According to PBEsol ΔSCF on r2SCAN+rVV10 geometries, a C atom (in CH3; bonded to 3 H, and to 2 Rh of the surface) of reacted GaMe3 (split into CH3Ga (on Rh) and 2 × CH3 (on Rh)) on bare Rh(111) (coverage 1.01 per nm²) (remark: not checked against measurements; other products may be lower) has a shift in carbon 1s binding energy from that of carbon bonded to 3 H and Ga in trimethylgallium vapour, on adding the work function of the surface without the adsorbate of -0.49 eV.
At the PBEsol ΔSCF on r2SCAN+rVV10 geometries level, a C atom (in C7H8OSi; bonded to 3 H and O) of the adsorbed product of the step O-H* + O-SiPh(OMe)2* → (O)2SiPh(OMe)* + MeOH (earlier: SiPh(OMe)3 binds at O-H and loses OMe as MeOH) on OH-terminated amorphous SiO$_{2}$ (4.1 OH nm⁻²) (surface coverage 0.69 nm⁻²) (remark: not checked against measurements; one small patch, and a learned potential made the glass; the surface is metastable, as it has a lower form; the product may have lower forms) shows a core-level C 1s binding-energy shift (relative to C bonded to 3 H and O in gaseous SiPh(OMe)3) of 0.09 eV.